{"compound": "Sc4RuCu3", "space_group": "P4/mmm", "method": "DFT (r2SCAN)", "unscreened plasma energy of free electrons [eV]": 5.01, "lowest plasmon [eV]": 13.33, "plasmonic quality −ε1/ε2 at 633 nm": 0.07, "sunlight absorbed by an opaque piece [%]": 43, "daylight through a 10 nm film [%]": 37, "width of hyperbolic range [eV]": 0.00}
{"compound": "La8PdAl2", "space_group": "C2/m", "method": "DFT (r2SCAN)", "absorption of a small sphere in water (400 to 700 nm) [μm²/μm³]": 15, "absorption of a small sphere in water (700 to 1350 nm) [μm²/μm³]": 3.9}
{"compound": "Hf2Pd2Cu2InAl", "space_group": "P-4m2", "method": "DFT (r2SCAN)", "resistivity times mean free path along worst axis [×10⁻¹⁶ Ω m²]": 19.1}
{"compound": "YNi2Al3", "space_group": "P6/mmm", "method": "DFT (r2SCAN)", "bulk modulus [GPa]": 123}
{"compound": "Sr2MgOsO6", "space_group": "I4/m", "method": "DFT (r2SCAN)", "net magnetic moment [μB/atom]": 0.20}
{"compound": "YMgAl", "space_group": "P-62m", "method": "DFT (r2SCAN)", "calculated band gap [eV]": 0.00}
{"compound": "Sc3Rh2Zn", "space_group": "P4/mmm", "method": "DFT (r2SCAN)", "mean Bader charge (Sc) [e]": 1.54, "mean Bader charge (Rh) [e]": -1.72, "mean Bader charge (Zn) [e]": -1.18}
{"compound": "KPaV2O8", "space_group": "P-3m1", "method": "DFT (r2SCAN)", "electrons per atom (filled shells, V 3d)": 2.9, "band centre from the valence band top (filled shells, V 3d) [eV]": -2.65, "electrons per atom (filled shells, O 2p)": 4.7, "band centre from the valence band top (filled shells, O 2p) [eV]": -1.72}
{"compound": "CaMg2In3", "space_group": "P63/mmc", "method": "DFT (r2SCAN)", "interband ε2 (0.5 eV)": 85, "interband ε2 (0.75 eV)": 93, "interband ε2 (1 eV)": 81, "interband ε2 (1.25 eV)": 51, "interband ε2 (1.5 eV)": 46, "interband ε2 (2 eV)": 20}
{"compound": "BaMnFeF7", "space_group": "Cc", "method": "hybrid DFT (HSE06)", "sizes of the largest moments within atomic spheres (Mn) [μB]": 4.21, "sizes of the largest moments within atomic spheres (Fe) [μB]": 4.08, "sizes of the largest moments within atomic spheres (F) [μB]": 0.11}
{"compound": "Mg5Ni4Ag", "space_group": "P4/mmm", "method": "DFT (r2SCAN)", "log moment slope with log volume": 4.47, "hydrostatic bulk modulus [GPa]": 88.1}
{"compound": "Sc4RuCu2In", "space_group": "R-3m", "method": "DFT (r2SCAN)", "quadrupole coupling size (Cu) [MHz]": 3.49, "highest NQR line (Cu) [MHz]": 1.75, "field gradient Vzz (In) [×10²¹ V/m²]": -3.65, "field gradient's asymmetry (In)": 0.00, "quadrupole coupling size (In) [MHz]": 68.2, "highest NQR line (In) [MHz]": 11.4}